Computed values

Calculations on N on O's site in amorphous InGaZnO4 of low density (5.24 g/cm³) (at an O site originally bonded to Ga at 1.86 Å, Ga at 1.88 Å, Zn at 2.04 Å, Fermi level at the conduction band minimum, against ½N2 and ½O2) with DD-PBE0 (remark: a learned potential made the glass; not checked against measurements, and a related check on crystals missed; one site in one model) yield a formation energy (charge +1) of 6.27 eV and a formation energy (charge -1) of 3.19 eV.